Calculated properties

Q: What does r2SCAN+rVV10 shifted to the HSE06 gap give for RbSm2Ag3Se5 (space group Cmcm)?
A: The n∞ is 2.66, the optical dielectric constant is 7.06, the optical constant n at 589 nm is 2.99, the optical anisotropy Δn in the long-wavelength limit is 0.125, the Δn(589 nm) is 0.173 and the threshold energy for direct absorption of 1 per micrometer is 2.22 eV.

Task: estimate the r2SCAN shifted to the HSE06 gap result for Na4TcN3 (space group Cc).
Answer: n∞ 2.09, optical dielectric constant 4.37, optical constant n at 589 nm 2.20, optical anisotropy Δn in the long-wavelength limit 0.220, Δn(589 nm) 0.230 and Abbe number (νd) 12

Task: estimate the r2SCAN+U shifted to the HSE06 gap result for La2NiAlO6 (space group C2/m).
Answer: n∞ 2.30, optical dielectric constant 5.27, optical constant n at 589 nm 2.56, optical anisotropy Δn in the long-wavelength limit 0.289, Δn(589 nm) 0.342 and threshold energy for direct absorption of 1 per micrometer 2.24 eV

Q: What does r2SCAN shifted to the HSE06 gap give for ZnHfF6 (space group Fm-3m)?
A: The n∞ is 1.43, the optical dielectric constant is 2.03, the optical constant n at 589 nm is 1.43, the Abbe number (νd) is 88, the threshold energy for direct absorption of 1 per micrometer is 9.19 eV and the computed E_onset − Eg is 0.55 eV.